amorphous Ga-Zn oxide (Ga:Zn = 2:1), O atom (bonded to 2 Ga and 1 Zn; 2.78 Å from the defect) at an O vacancy holding one H (charge +1; as H on metal; the missing O was bonded to 2 Ga and 2 Zn; nearest metals Ga at 1.7 Å, Ga at 2.2 Å, Zn at 2.5 Å, Zn at 2.5 Å and Zn at 2.9 Å) by r2SCAN meta-GGA (remark: such values missed their lab check; a learned potential made the glass) => nuclear quadrupole coupling constant C_Q of ¹⁷O 6.41 MHz, η$_{Q}$ 0.56